formula; symmetry; method; incompressibility [GPa]
tetragonal As4SiSr4; #137; r2SCAN+rVV10; 48
Ti3MnN; Cmcm; r2SCAN; 132
tetragonal Ga2MnS4; #121; r2SCAN; 47
tetragonal CuGaY2; #123; r2SCAN; 73
CsMgScF6; Imma; r2SCAN; 50
triclinic BaO8V3; #2; r2SCAN+U; 52
triclinic C2H7ClN4O4S; #2; r2SCAN+rVV10; 18
Cs2NaCrCl6; Fm-3m; r2SCAN+U+rVV10; 27